Simulation summary

BaCaSn2O6 (space group Fm-3m)
functional: vdW-DF2
remark: doubtful: the cell and its end members may not have kept one structure
energy relative to the composition-weighted average of BaSnO3 and CaSnO3 in their Pm-3m forms: 13.57 meV per atom